Computed values

Formula	Symmetry	Case	Method	Remark	Result	lab value
Na2H6SeSO10	P1, No. 1	-	MACE-MPA-0 (machine-learned potential)	-	S-wave velocity of the polycrystalline material 2.207 km/s; Debye temperature Θ_D from the average sound velocity 320.3 K	-
LaRu3Si2	P6/mmm, No. 191	barium-on-lanthanum substitution (Ba(La)), substitution level 1/9	LDA	doubtful: it includes the strain energy of another functional's geometry	energy of substitution 2.3 eV	-
InGaAsSb	R3m	(11-20) surface, 8.5 Å film	WC	-	E_vac − E_CBM 3.8 eV	-
Zr3Cu2Au2Pb2	Amm2, No. 38	-	PBEsol	-	ΔH_f -0.2 eV atom⁻¹	-
Fe (elemental iron)	Fm-3m, No. 225	(111) slab, film thickness 3.9 Å	PET-OMat-S (machine-learned potential)	-	γ_surf 2.6 J/m2	Fe (phase not stated): mean surface energy = 2.1 J/m² (generally measured just below melting point)
tetragonal zirconium(II) hydride	-	neutral interstitial boron atom (B(i)), calculated in a cell of 24 atoms	optB86b-vdW	-	N(E) within ~0.4 eV of E_F 0.281 states/eV per atom	-
ZnNi2O4	Fd-3m, No. 227	-	PBEsol	-	magnetization M 0.3 μB per atom	-
PtCuAl4	R-3m	-	PET-OMAD-S (machine-learned potential)	-	frequency of the lowest Γ-point optical mode (negative values denote imaginary frequencies) 93.06 1/cm	-
ordered Sn0.5Ge0.5BiSbTe4	-	atomically thin sheet	PBE	doubtful: it includes the strain energy of another functional's geometry	mixing energy relative to isostructural GeBiSbTe4 and SnBiSbTe4 sheets 1.379 meV per atom	-
SnS2 (stannic sulfide)	I-42d, No. 122	(110) slab, film thickness 13.0 Å	rVV10	doubtful: it includes the strain energy of another functional's geometry	γ_surf 0.6 J/m2	-
θ-aluminum(III) oxide (100) surface	-	film thickness 11.6 Å	PBE+D4	-	ionization potential (IP) 6.9 eV	-
Mg14ZnGa	Amm2, No. 38	-	PBE	-	length of lattice vector a 10.06 Å; b 6.352 Å; c 10.93 Å	-
Au (gold)	-	(110) slab, film thickness 13.0 Å	PBEsol+D3(BJ)	-	N(E) within ~0.2 eV of E_F 0.278 states/eV per atom	-
PbSi3C4	P3m1, No. 156	-	GLLB-SC	-	calculated minimum direct band gap 1.653 eV	-
CoCuSi4	R-3m, No. 166	-	SevenNet-0 (machine-learned potential)	doubtful: it relaxed to a cell whose proportions differ from the given one's by over 8%	bulk modulus K 139 GPa	-
LiCaN (010) surface	Pnma, No. 62	film thickness 7.3 Å	PBEsol+D3	-	calculated E_gap 0.7 eV	-